First-principles data

| Crystal | Case | Method | Remark | Isotropic ⁶⁹Ga hyperfine coupling [MHz] | Principal ⁶⁹Ga hyperfine value (smallest in size) [MHz] | Principal ⁶⁹Ga hyperfine value (middle in size) [MHz] | Principal ⁶⁹Ga hyperfine value (largest in size) [MHz] |
|---|---|---|---|---|---|---|---|
| amorphous Ga-Zn oxide (Ga:Zn = 5:1) | Ga atom (neighbours O at 1.82, 1.86, 1.89 and 1.89 Å; nearest metal Ga at 3.08 Å; 3.97 Å from the defect) at an O vacancy (charge +1; the missing O was bonded to 3 Ga and 1 Zn; nearest metals Ga at 1.6 Å, Ga at 1.9 Å, Zn at 2.6 Å, Ga at 2.8 Å and Ga at 3.6 Å) | HSE06 on r²SCAN geometries | not checked against measurements; a learned potential made the glass; this method's Ga and In couplings were 30 to 70% too small in two measured radicals; the isotropic part lacks core polarization; this form is never the stable one in HSE06 | 67.2 | 63.9 | 64.2 | 73.5 |
| non-crystalline In–Ga–Zn oxide with [In]:[Ga]:[Zn] = 1:4:1 | Ga atom (neighbours O at 1.82, 1.82 and 1.91 Å; nearest metal Ga at 3.13 Å; 1.73 Å from the defect) with the most spin in its sphere at an O vacancy (charge +1; the missing O was bonded to 3 Ga; nearest metals Ga at 1.7 Å, Ga at 2.0 Å, Ga at 2.1 Å, Ga at 2.8 Å and Ga at 3.4 Å) | HSE06 on r²SCAN geometries | not checked against measurements; a learned potential made the glass; this method's Ga and In couplings were 30 to 70% too small in two measured radicals; the isotropic part lacks core polarization; this form is never the stable one in HSE06 | 2034 | 1957 | 1960 | 2185 |
| non-crystalline Ga-Zn oxide of metal composition Ga:Zn = 1:2 | Ga atom (neighbours O at 1.81, 1.83, 1.86 and 1.87 Å; nearest metal Zn at 2.82 Å; 4.49 Å from the defect) at an O vacancy (charge +1; the missing O was bonded to 4 Zn; nearest metals Zn at 1.8 Å, Zn at 2.2 Å, Zn at 2.2 Å, Zn at 2.5 Å and Zn at 3.3 Å) | LAK on r²SCAN geometries | not checked against measurements; a learned potential made the glass; it may ionize in a larger cell; the isotropic part lacks core polarization; this form is never the stable one in HSE06 | 90.0 | 88.0 | 88.0 | 95.0 |
| amorphous In-Ga oxide (In:Ga = 1:5) | Ga atom (neighbours O at 1.81, 1.85, 1.85 and 1.94 Å; H at 2.18 Å; nearest metal Ga at 2.73 Å; 2.18 Å from the defect) at interstitial H (charge 0; as H on metal; nearest metals Ga at 2.2 Å, Ga at 2.9 Å, In at 3.1 Å, Ga at 3.3 Å and Ga at 3.3 Å) | LAK on r²SCAN geometries | a learned potential made the glass; the structure isn't a minimum in HSE06; the isotropic part lacks core polarization; this form is never the stable one in HSE06 | -138 | -123 | -143 | -148 |
| non-crystalline Ga2O3 | Ga atom (neighbours O at 1.81, 1.86, 1.93 and 1.98 Å; nearest metal Ga at 2.94 Å; 4.92 Å from the defect) at an O vacancy (charge +1; the missing O was bonded to 3 Ga; nearest metals Ga at 1.8 Å, Ga at 1.8 Å, Ga at 1.9 Å, Ga at 3.4 Å and Ga at 3.5 Å) | LAK on r²SCAN geometries | not checked against measurements; a learned potential made the glass; the isotropic part lacks core polarization; this form is never the stable one in HSE06 | 35.6 | 33.3 | 33.5 | 40.1 |
| non-crystalline Ga-Zn oxide of metal composition Ga:Zn = 1:1 | Ga atom (neighbours O at 1.86, 1.87, 1.87 and 1.88 Å; nearest metal Ga at 2.84 Å; 4.26 Å from the defect) at an O vacancy (charge +1; the missing O was bonded to 2 Ga and 2 Zn; nearest metals Zn at 1.9 Å, Ga at 2.0 Å, Ga at 2.5 Å, Zn at 2.6 Å and Zn at 3.1 Å) | DFT (r2SCAN) | not checked against measurements; a learned potential made the glass; this method's Ga and In couplings were 30 to 70% too small in two measured radicals; the isotropic part lacks core polarization; this form is never the stable one in HSE06 | 81.5 | 77.8 | 78.3 | 88.5 |
| non-crystalline InGaZnO4 | Ga atom (neighbours O at 1.78, 1.85 and 1.87 Å; nearest metal Zn at 2.81 Å; 1.7 Å from the defect) with the most spin in its sphere at an O vacancy (charge +1; the missing O was bonded to 2 In, 1 Ga and 1 Zn; nearest metals Ga at 1.7 Å, In at 2.4 Å, Zn at 2.6 Å, In at 2.8 Å and Zn at 3.2 Å) | HSE06 on r²SCAN geometries | not checked against measurements; a learned potential made the glass; this method's Ga and In couplings were 30 to 70% too small in two measured radicals; the isotropic part lacks core polarization; this form is never the stable one in HSE06 | 1629 | 1564 | 1565 | 1758 |
| amorphous Ga-Zn oxide (Ga:Zn = 2:1) | Ga atom (neighbours O at 1.78, 1.87 and 1.89 Å; nearest metal Ga at 2.77 Å; 1.82 Å from the defect) with the most spin in its sphere at an O vacancy (charge +1; the missing O was bonded to 2 Ga and 2 Zn; nearest metals Ga at 1.8 Å, Ga at 2.0 Å, Zn at 2.5 Å, Zn at 2.5 Å and Zn at 2.8 Å) | DFT (r2SCAN) | not checked against measurements; a learned potential made the glass; this method's Ga and In couplings were 30 to 70% too small in two measured radicals; the isotropic part lacks core polarization; this form is never the stable one in HSE06 | 1121 | 1072 | 1074 | 1216 |
| non-crystalline In–Ga–Zn oxide with [In]:[Ga]:[Zn] = 1:1:4 | Ga atom (neighbours O at 1.81, 1.82 and 1.93 Å; nearest metal Zn at 2.96 Å; 1.62 Å from the defect) with the most spin in its sphere at an O vacancy (charge +1; the missing O was bonded to 2 Ga and 1 Zn; nearest metals Ga at 1.6 Å, Zn at 1.8 Å, Ga at 2.0 Å, Ga at 3.3 Å and Ga at 3.4 Å) | DFT (r2SCAN) | not checked against measurements; a learned potential made the glass; it may ionize in a larger cell; this method's Ga and In couplings were 30 to 70% too small in two measured radicals; the isotropic part lacks core polarization; this form is never the stable one in HSE06 | 1338 | 1284 | 1287 | 1444 |
| non-crystalline In-Ga oxide of metal composition In:Ga = 3:1 | Ga atom (neighbours O at 1.81, 1.88 and 1.89 Å; nearest metal Ga at 3.29 Å; 1.84 Å from the defect) with the most spin in its sphere at an O vacancy (charge +1; the missing O was bonded to 2 In and 2 Ga; nearest metals Ga at 1.8 Å, Ga at 2.2 Å, In at 2.5 Å, In at 2.6 Å and In at 3.6 Å) | HSE06 on r²SCAN geometries | not checked against measurements; a learned potential made the glass; it may ionize in a larger cell; this method's Ga and In couplings were 30 to 70% too small in two measured radicals; the isotropic part lacks core polarization; this form is never the stable one in HSE06 | 2331 | 2259 | 2261 | 2472 |
| amorphous In-Ga-Zn oxide (In:Ga:Zn = 1:3:6) | Ga atom (neighbours O at 1.83, 1.83 and 1.85 Å; H at 1.69 Å; nearest metal Zn at 3.02 Å; 1.69 Å from the defect) at an O vacancy holding one H (charge 0; as H on metal; the missing O was bonded to 1 Ga and 3 Zn; nearest metals Zn at 1.8 Å, Ga at 1.9 Å, Zn at 2.2 Å, Zn at 2.7 Å and Zn at 3.5 Å) | HSE06 on r²SCAN geometries | not checked against measurements; a learned potential made the glass; it may ionize in a larger cell; this method's Ga and In couplings were 30 to 70% too small in two measured radicals; the isotropic part lacks core polarization; this form is never the stable one in HSE06 | 273 | 255 | 256 | 306 |
| non-crystalline In–Ga–Zn oxide with [In]:[Ga]:[Zn] = 1:2:1 | Ga atom (neighbours O at 1.83, 1.84, 1.89 and 1.92 Å; nearest metal Ga at 2.73 Å; 2.02 Å from the defect) at an O vacancy (charge +1; the missing O was bonded to 1 In and 2 Ga; nearest metals In at 1.7 Å, Ga at 2.0 Å, Ga at 2.0 Å, Ga at 3.6 Å and Ga at 3.8 Å) | LAK on r²SCAN geometries | not checked against measurements; a learned potential made the glass; the isotropic part lacks core polarization; this form is never the stable one in HSE06 | 28.4 | 20.0 | 22.1 | 43.2 |